Computed values

1. palladium copper germanide (Pd$_8$CuGe$_2$) (Immm): PBEsol formation energy per atom -0.34 eV atom⁻¹
2. Pt3Cu4 (R3): HSE06 formation energy per atom -0.15 eV atom⁻¹
3. indium gallium aluminum arsenide (In$_3$GaAl$_8$As$_{12}$) (Cm): PBEsol+D3(BJ) (remark: doubtful: it includes the strain energy of another functional's geometry) formation energy per atom -0.31 eV atom⁻¹
4. magnesium zinc silver fluoride (Mg$_3$ZnAg$_2$F$_{10}$) (Cm): HSE06 formation energy per atom -2.79 eV atom⁻¹
5. At1 N1 Th1 (P4/nmm): optB86b-vdW (remark: doubtful: it includes the strain energy of another functional's geometry) formation energy per atom -1.90 eV atom⁻¹
6. Br2 Cl2 Li2 Mn1 (Pmm2): r2SCAN formation energy per atom -1.75 eV atom⁻¹
7. hafnium zirconium germanide (HfZrGe) (P$\bar{6}$2m): MACE-MPA-0 (machine-learned potential) formation energy per atom -0.63 eV atom⁻¹
8. Zn3Hg2Se2Te3 (Cm): PBEsol formation energy per atom -0.35 eV atom⁻¹